DFT results

1. monoclinic ZnCd<sub>5</sub>Se<sub>6</sub> (C2): DFT-HSE06 volume per atom 25 Å^3/atom
2. In2GaAlO6 (P-6m2): DFT-r2SCAN (remark: doubtful) reciprocal of the direction-averaged inverse hole effective mass 1.940 m_e
3. tetragonal AgGa<sub>2</sub>AsSe<sub>2</sub> (I-4m2): DFT-PBEsol elastic stiffness c44 27.91 GPa, Poisson's ratio from the Hill-averaged bulk and shear moduli 0.331, polycrystalline longitudinal sound velocity 4.101 km/s, transverse sound velocity v<sub>t</sub> of the polycrystalline aggregate 2.061 km/s, Debye temperature from elastic wave velocities 239.1 K
4. rhombohedral LiN<sub>3</sub> (R-3m): DFT-HSE06 theoretical bandgap energy 5.1 eV
5. orthorhombic ordered In<sub>0.75</sub>Al<sub>0.25</sub>P<sub>0.75</sub>As<sub>0.25</sub> (Amm2), biaxially strained by +2.4% in the (010) plane, cell otherwise fixed: DFT-r2SCAN strain energy E<sub>s</sub> 14.35 meV/atom, mean biaxial stress (tension positive) 3.641 GPa
6. Na3InI2Cl4 (P-1): PET-OMAD-S+D3(BJ) (machine-learned potential) volume per atom 27 Å^3/atom
7. trigonal GeSi<sub>2</sub> (P3m1), uniaxial strain ∥ [0001]: +2.4%, transverse dimensions constant: HSEsol theoretical direct band gap 1.942 eV
8. Ta2VN3 (P63/mmc): DFT-r2SCAN volume per atom 10 Å^3/atom
9. orthorhombic Ti<sub>3</sub>InC (Cmmm): DFT-PBEsol enthalpy of formation -0.6 eV/atom
10. tetragonal LaScPt<sub>2</sub>Zn (I-4m2): DFT-HSE06 enthalpy of formation -1.1 eV/atom
11. rhombohedral ordered Cd<sub>0.2</sub>Hg<sub>0.4</sub>Zn<sub>0.4</sub>Te (R3m): PET-OMAD-S (machine-learned potential) enthalpy of formation -0.3 eV/atom
12. CaYTiPt2 (I-4m2): PET-OMAD-S (machine-learned potential) G<sub>Hill</sub> 18.39 GPa, VRH Young's modulus 51.79 GPa, elastic stiffness c11 109.1 GPa, elastic stiffness c12 82.89 GPa, elastic stiffness c13 85.42 GPa, elastic stiffness c33 124.8 GPa